Computed values

α-quartz SiO2(0001) with 9.7 F per nm², O atom (bonded to H and C, and to Si of the surface; donating an H bond to F) of intact adsorbed MeOH, coverage 0.70 per nm² by r2SCAN ΔSCF on r2SCAN+rVV10 geometries (remark: not checked against measurements) → O 1s core-electron binding energy shift (ΔCEBE) relative to O bonded to H and C in an isolated methanol molecule 1.15 eV, initial-state part of the O 1s shift (relative to O bonded to H and C in gaseous MeOH) 2.42 eV, final-state (screening) part of the O 1s shift (relative to O bonded to H and C in gaseous MeOH) -1.27 eV
HfO2 [Pca21], F on O's site next to La on Hf's site, charge +1, spin 1/2, on the O site with 3 Hf at a mean 2.10 Å, about C1 symmetry, nucleus: La with 7 O at 2.29 to 2.97 Å and 1 F at 2.46 Å, part of the defect, 2.31 Å from the atom with the most spin by DD-PBE0 on HSE06 geometries (remark: a lower, rearranged state exists; the electron may be partly the host's own; the isotropic part lacks core polarization) → A<sub>iso</sub>(¹³⁹La) 106 MHz, anisotropic ¹³⁹La hyperfine coupling constant b (A∥ = a + 2b) 50.2 MHz